Simulation summary

Q: What does PBEsol on HSE06 geometries give for Sb_Hf in zircon-type HfSiO4 (charge -2, spin 1/2, about D2d symmetry, nucleus: O with 1 Si at 1.61 Å and 1 Hf at 2.03 Å, 2.64 Å from the atom with the most spin, mean of 4 alike) (remark: this charge is never the stable one)?
A: The Fermi contact hyperfine coupling a_iso of ¹⁷O is -89.6 MHz, the anisotropic ¹⁷O hyperfine coupling constant b (A∥ = a + 2b) is -7.41 MHz, the ¹⁷O quadrupolar coupling constant C_Q is -3.49 MHz and the N↑ − N↓ in the atom's Voronoi cell is 0.074 electrons.

Task: estimate the r2SCAN on HSE06 geometries result for the W_Hf-Y_Hf associate in monoclinic HfO2 (P21/c) (charge 0, spin 1/2, about C1 symmetry, nucleus: O with 1 W at 1.96 Å, 1 Hf at 2.04 Å and 1 Y at 2.19 Å, 1.96 Å from the atom with the most spin) (remark: in a test radical the isotropic part was over 25% off the all-electron value).
Answer: Fermi contact hyperfine coupling a_iso of ¹⁷O -0.78 MHz and anisotropic ¹⁷O hyperfine coupling constant b (A∥ = a + 2b) -3.92 MHz

Q: What does HSE06 hybrid DFT give for Ge on Al's site next to N on O's site in α-Al2O3 (R-3c) (charge -1, spin 1/2, about C1 symmetry, nucleus: O with 3 Al at 1.82 to 1.98 Å and 1 Ge at 1.98 Å, 1.98 Å from the atom with the most spin, mean of 2 alike) (remark: this charge is never the stable one)?
A: The Fermi contact hyperfine coupling a_iso of ¹⁷O is -133 MHz, the anisotropic ¹⁷O hyperfine coupling constant b (A∥ = a + 2b) is -16.5 MHz, the ¹⁷O quadrupolar coupling constant C_Q is 2.22 MHz, the asymmetry parameter η is 0.55, the N↑ − N↓ in the atom's Voronoi cell is 0.104 electrons and the integrated s spin density inside the atomic PAW sphere is 0.015 electrons.

Q: What does HSE06 hybrid DFT give for the Fe_Ga-Mg_Ga associate in β-Ga2O3 (C2/m) (charge -1, spin 5/2, on the Ga site with 6 O at a mean 2.00 Å and the Ga site with 6 O at a mean 2.00 Å, about C1 symmetry, nucleus: O with 3 Ga at 1.85 to 2.09 Å and 1 Fe at 2.07 Å, 2.07 Å from the atom with the most spin)?
A: The Fermi contact hyperfine coupling a_iso of ¹⁷O is -9.87 MHz, the anisotropic ¹⁷O hyperfine coupling constant b (A∥ = a + 2b) is -2.90 MHz, the ¹⁷O quadrupolar coupling constant C_Q is -2.83 MHz, the asymmetry parameter η is 0.41, the N↑ − N↓ in the atom's Voronoi cell is 0.082 electrons and the integrated s spin density inside the atomic PAW sphere is 0.006 electrons.

Task: estimate the HSE06 hybrid DFT result for Y on Zr's site next to interstitial H in monoclinic ZrO2 (P21/c) (charge +1, spin 1/2, about C1 symmetry, nucleus: O with 2 Zr at 2.03 to 2.10 Å and 1 Y at 2.16 Å, 2.74 Å from the atom with the most spin) (remark: a lower, rearranged state exists).
Answer: Fermi contact hyperfine coupling a_iso of ¹⁷O -2.34 MHz, anisotropic ¹⁷O hyperfine coupling constant b (A∥ = a + 2b) -2.49 MHz, N↑ − N↓ in the atom's Voronoi cell 0.013 electrons and p contribution to the site's PAW-sphere spin magnetisation 0.012 electrons

Task: estimate the HSE06 hybrid DFT result for Ir_i in α-quartz SiO2 (P3221) (charge 0, spin 1/2, about C1 symmetry, nucleus: O with 2 Si at 1.61 Å, 3.35 Å from the atom with the most spin).
Answer: Fermi contact hyperfine coupling a_iso of ¹⁷O -2.85 MHz, anisotropic ¹⁷O hyperfine coupling constant b (A∥ = a + 2b) -0.49 MHz, ¹⁷O quadrupolar coupling constant C_Q -5.20 MHz, asymmetry parameter η 0.19, N↑ − N↓ in the atom's Voronoi cell 0.002 electrons and p contribution to the site's PAW-sphere spin magnetisation 0.001 electrons

Q: What does DD-PBE0 on HSE06 geometries give for Os_Ti in rutile (TiO2) (charge +3, spin 1/2, about D2h symmetry, nucleus: O with 1 Os at 1.84 Å and 2 Ti at 2.14 to 2.15 Å, 1.84 Å from the atom with the most spin, mean of 2 alike)?
A: The Fermi contact hyperfine coupling a_iso of ¹⁷O is 1.03 MHz, the anisotropic ¹⁷O hyperfine coupling constant b (A∥ = a + 2b) is 1.83 MHz, the ¹⁷O quadrupolar coupling constant C_Q is -1.82 MHz and the N↑ − N↓ in the atom's Voronoi cell is -0.016 electrons.

Q: What does PBEsol on HSE06 geometries give for W on Hf's site next to interstitial H in HfZrO4 (Pc) (polar orthorhombic phase, Hf and Zr in alternate (001) planes, charge 0, spin 1/2, about C1 symmetry, nucleus: O with 1 Hf at 2.10 Å, 1 H at 2.11 Å, 2 Zr at 2.15 to 2.26 Å and 1 W at 2.22 Å, 2.22 Å from the atom with the most spin)?
A: The Fermi contact hyperfine coupling a_iso of ¹⁷O is 3.76 MHz, the anisotropic ¹⁷O hyperfine coupling constant b (A∥ = a + 2b) is -2.06 MHz, the ¹⁷O quadrupolar coupling constant C_Q is -3.43 MHz and the N↑ − N↓ in the atom's Voronoi cell is 0.018 electrons.